| compound | space group | functional | result |
|---|---|---|---|
| zirconium niobium carbide ZrNb2C3 | #164 | phonons alone in PBEsol, at 300 K | mean free path of electrons at 300 K 5.2 nm |
| (010)-oriented AgCd2BS4 surface | #31 | DFT-r2SCAN | surface energy 0.29 J/m2 |